| Formula | Symmetry | Case | Functional | Remark | Result |
|---|---|---|---|---|---|
| Bi₂O₂(SO₄) | P2₁/c | - | DFT-r2SCAN | - | modulus of rigidity (G) 18 GPa; elastic modulus (E) 46 GPa |
| Sr₃Ta₄O₁₂ | Im-3 | - | DFT-r2SCAN | - | net magnetization 0.00 Bohr magnetons per atom |
| PtPbSb | P2/m | - | DFT-r2SCAN | - | B0 87 GPa |
| GdTl(110) surface | P4/mmm | - | DFT-r2SCAN | - | E_vac − EF 3.29 eV |
| Ba₃In₂Sn₃ | Cmcm | - | DFT-PBEsol | - | modulus of rigidity (G) 17 GPa; elastic modulus (E) 43 GPa |
| C5A3 (Ca₅Al₆O₁₄) | - | (110) face | DFT-r2SCAN | - | ionization energy 5.82 eV |
| CaLaCrVO6 | Pc | - | DFT-HSE06 | - | computed Eg (direct) 2.81 eV |
| LiRh₂Sb | Fm-3m | - | r2SCAN+rVV10 | - | net magnetization 0.00 Bohr magnetons per atom |
| Ag₂ZnSiSe₄ | Pc | - | DFT-HSE06 | - | computed Eg (direct) 2.07 eV; D_calc 5.29 g cm⁻³; E_hull (compound itself excluded from the hull) -5 meV atom⁻¹ |
| Ba3NiO4 | R-3c | - | DFT-r2SCAN | - | cell volume per atom 18.4 Å³ per atom |
| Y₂Cu₂Ge₃ | Cmcm | - | r2SCAN+rVV10 | - | B0 105 GPa |
| eta-Ta₂N₃(013) surface | Pnma | - | DFT-r2SCAN | - | specific surface energy 1.64 J m-2 |
| AsN₉ | P2₁/c | - | DFT-r2SCAN | - | net magnetization 0.00 Bohr magnetons per atom |
| Sc₂RuAl₃ | P6₃/mmc | - | DFT-r2SCAN | the magnetic order is undecided | net magnetization 0.08 Bohr magnetons per atom |
| Ti₃₀Ta₆C₃₀O | P2/m | spin-paired calculation | DFT-r2SCAN | - | cell volume per atom 11.1 Å³ per atom |
| NaCaMgFeSi₄O₁₂ | C2 | - | r2SCAN+U | - | B0 118 GPa |
| Ca₂NCl | R-3m | - | the study of doping limits (r2SCAN, against HSE06's band edges) | - | depth of the n-type pinning level below the bottom of the conduction band -0.22 eV; E_pin(p-type) − E_VBM 0.82 eV |
| BiPd2Te2 | P63/mmc | (0001) surface | DFT-r2SCAN | - | specific surface energy 0.14 J m-2 |
| HfCoAl₂ | Cmcm | - | DFT-r2SCAN | - | heat of formation -0.52 eV per atom |
| hexagonal RhB(10-11) surface | - | - | DFT-r2SCAN | - | E_vac − EF 5.24 eV |
| HfTaCO | Pnma | spin-paired calculation | DFT-r2SCAN | - | D_calc 13.91 g cm⁻³; atomisation energy per atom 7.73 eV per atom; total density of states (TDOS) at EF 0.359 per eV per atom |
| ZrSiS | P4/nmm | - | DFT-PBEsol | - | modulus of rigidity (G) 96 GPa; elastic modulus (E) 235 GPa |
| SiSe | C2/m | - | DFT-HSE06 | - | computed Eg (direct) 0.66 eV; computed electronic band gap Eg with SOC included 0.31 eV |
| Cd₂AsBr | I-42d | - | DFT-HSE06 | - | computed Eg (direct) 1.45 eV; computed electronic band gap Eg with SOC included 1.35 eV |
| Mg₈NiAl₁₅O₃₂ | R-3m | - | DFT-HSE06 | - | computed energy gap 2.43 eV |
| CaZn₂P₂ | P-3m1 | - | DFT-r2SCAN | - | D_calc 4.07 g cm⁻³; E_hull (compound itself excluded from the hull) -104 meV atom⁻¹; atomisation energy per atom 3.21 eV per atom |
| Rb₃GdBr₆(001) surface | C2 | - | r2SCAN+rVV10 | may be polar | specific surface energy 0.28 J m-2 |
| Ag₂ZrTe₃ | C2/m | - | the study of doping limits (r2SCAN, against HSE06's band edges) | - | depth of the n-type pinning level below the bottom of the conduction band 0.32 eV; E_pin(p-type) − E_VBM 0.16 eV |
| LiY₂Si₂ | P4/mbm | - | DFT-r2SCAN | - | cell volume per atom 21.6 Å³ per atom |
| Y₃Te₄ | C2/m | - | r2SCAN+rVV10 | - | B0 42 GPa |
| Mn₆FeZnN₂(001) surface | P4/mmm | - | DFT-r2SCAN | - | specific surface energy 1.30 J m-2 |
| CuFeO₃ | R-3 | - | r2SCAN+U+rVV10 | - | elongation of the equilibrium morphology 1; flatness of the equilibrium crystal shape 1.19; Wulff area ratio A_{hkl}/A_total for the dominant form 17 %; weighted surface energy of the Wulff shape 1.58 J m-2; formation energy E_f of 5 nm NPs -1.057 eV per atom; sphericity Ψ of the equilibrium particle shape 0.97 |